Simulation summary

Task: estimate the DFT (LDA) result for CaMgZn2Al in No. 119.
Answer: volume 19.5 Å³/atom